r2SCAN predicts that neutral antisite cobalt on the manganese sublattice in Co$_4$InMn in F$\bar{4}$3m (24-atom supercell) has a mean outward shift of the defect site's first shell of neighbours of -0.011 Å and a largest shift of a host atom of 0.025 Å. r2SCAN gives a neutral Y vacancy in YNi4Sb2 in P42/mnm (28-atom cell) a mean outward shift of the defect site's first shell of neighbours of -0.049 Å and a largest shift of a host atom of 0.333 Å. r2SCAN predicts that a neutral potassium vacancy in K$_2$LiSb in Cmcm (32-atom supercell) has a mean outward shift of the defect site's first shell of neighbours of -0.093 Å and a largest shift of a host atom of 0.581 Å. PBEsol predicts that a neutral silicon vacancy (site 5 of 5) in Si$_{11}$Sn in P31m (36-atom supercell) has a mean outward shift of the defect site's first shell of neighbours of -0.150 Å and a largest shift of a host atom of 0.254 Å. r2SCAN predicts that neutral antisite gallium on the zinc sublattice (site 1 of 3) in Ba$_2$Ga$_3$GeZn$_4$ in C222 (30-atom supercell) has a mean outward shift of the defect site's first shell of neighbours of 0.019 Å and a largest shift of a host atom of 0.047 Å. r2SCAN gives a neutral Ta vacancy in K3Ta2FeO9 in P-3m1 (30-atom cell) a mean outward shift of the defect site's first shell of neighbours of 0.204 Å and a largest shift of a host atom of 0.333 Å. r2SCAN gives a neutral germanium vacancy in Ba$_2$CuGeSi$_2$ in Fmmm (24-atom supercell) a mean outward shift of the defect site's first shell of neighbours of 0.191 Å and a largest shift of a host atom of 0.409 Å. PBEsol predicts that a neutral oxygen vacancy (site 2 of 4) in EuO$_8$RbS$_2$ in C2/c (48-atom supercell) has a mean outward shift of the defect site's first shell of neighbours of 0.125 Å and a largest shift of a host atom of 0.263 Å. r2SCAN gives a neutral Au vacancy in Ba5RhAu2 in Pbam (32-atom cell) a mean outward shift of the defect site's first shell of neighbours of 0.081 Å and a largest shift of a host atom of 0.128 Å. r2SCAN predicts that a neutral nitrogen vacancy in antiperovskite Co$_3$NPd (40-atom supercell) has a mean outward shift of the defect site's first shell of neighbours of -0.129 Å and a largest shift of a host atom of 0.129 Å. r2SCAN predicts that neutral antisite copper on the silicon sublattice in Han purple (BaCuSi$_2$O$_6$) in I4/mmm (40-atom supercell) has a mean outward shift of the defect site's first shell of neighbours of 0.268 Å and a largest shift of a host atom of 0.431 Å. r2SCAN gives a neutral calcium vacancy in calcium pyroantimonate (Ca$_2$Sb$_2$O$_7$) in Fd$\bar{3}$m (44-atom supercell) a mean outward shift of the defect site's first shell of neighbours of 0.075 Å and a largest shift of a host atom of 0.138 Å. r2SCAN predicts that neutral antisite gallium on the indium sublattice (site 2 of 2) in Al$_3$GaIn$_2$Sb$_6$ in P1 (36-atom supercell) has a mean outward shift of the defect site's first shell of neighbours of -0.134 Å and a largest shift of a host atom of 0.142 Å. r2SCAN predicts that a neutral Hf-on-Sn antisite in HfZrSn in Pnma (24-atom cell) has a mean outward shift of the defect site's first shell of neighbours of 0.022 Å and a largest shift of a host atom of 0.211 Å. PBEsol predicts that neutral antisite indium on the tin sublattice (next to 3 Ag, 3 In and 6 Sn) in Ag$_3$In$_7$Sn$_2$ in P3m1 (36-atom supercell) has a mean outward shift of the defect site's first shell of neighbours of -0.013 Å and a largest shift of a host atom of 0.060 Å. HSE06 predicts that neutral antisite zinc on the mercury sublattice in HgSSe$_2$Zn$_2$ in Cm (36-atom supercell) has a mean outward shift of the defect site's first shell of neighbours of -0.159 Å and a largest shift of a host atom of 0.174 Å. r2SCAN gives a neutral lanthanum vacancy in AlLa$_3$O in Pm$\bar{3}$m (40-atom supercell) a mean outward shift of the defect site's first shell of neighbours of -0.001 Å and a largest shift of a host atom of 0.145 Å. r2SCAN predicts that neutral antisite niobium on the gallium sublattice in niobium gallium carbide (Nb$_2$GaC) in R$\bar{3}$m (28-atom supercell) has a mean outward shift of the defect site's first shell of neighbours of -0.082 Å and a largest shift of a host atom of 0.175 Å. r2SCAN gives a neutral oxygen vacancy (4-fold site) in CdGeO$_4$Zn in Cmcm (28-atom supercell) (remark: doubtful: the result may have an error that comes from the set-up or the analysis) a mean outward shift of the defect site's first shell of neighbours of -0.305 Å. r2SCAN predicts that a neutral silicon vacancy in C$_2$SiTa in P$\bar{4}$m2 (32-atom supercell) has a mean outward shift of the defect site's first shell of neighbours of 0.215 Å and a largest shift of a host atom of 0.221 Å. PBEsol predicts that a neutral Mg vacancy in MgCe in Pm-3m (32-atom cell) has a mean outward shift of the defect site's first shell of neighbours of -0.280 Å and a largest shift of a host atom of 0.280 Å. PBEsol predicts that a neutral oxygen vacancy (10-fold site) in O$_4$PuSr in R$\bar{3}$m (24-atom supercell) has a mean outward shift of the defect site's first shell of neighbours of -0.126 Å and a largest shift of a host atom of 0.519 Å. r2SCAN gives a neutral gallium vacancy (site 1 of 6) in AlGa$_6$InN$_8$ in P3m1 (48-atom supercell) a mean outward shift of the defect site's first shell of neighbours of 0.208 Å and a largest shift of a host atom of 0.298 Å. r2SCAN gives a neutral silicon vacancy in barium orthothiosilicate (Ba$_2$SiS$_4$) in P2$_1$/m (28-atom supercell) a mean outward shift of the defect site's first shell of neighbours of -0.312 Å and a largest shift of a host atom of 1.515 Å.